Calculated properties

Crystal; System; Functional; Remark; Core-level Ir 4f7/2 binding energy (from the Fermi level, calibrated to one measured line) [eV]; Core-level Ir 4f7/2 binding-energy shift (relative to the substrate's own line) [eV]; Initial-state part of the Ir 4f7/2 shift (relative to the substrate's own line) [eV]; Final-state (screening) part of the Ir 4f7/2 shift (relative to the substrate's own line) [eV]
(111) surface of iridium with 25% of its fcc hollows occupied by oxygen in a 2×2 superstructure; "surface Ir atom (bonded to 9 Ir, and to O of the adsorbate; 1.2 Å below the adsorbate-free surface's top heavy atom) beside reacted H2O2 (split into 2 × OH (on Ir)), coverage = 0.98/nm2"; r²SCAN ΔSCF on r²SCAN+rVV10 geometries; other products may be lower; 60.66; -0.14; -0.20; 0.06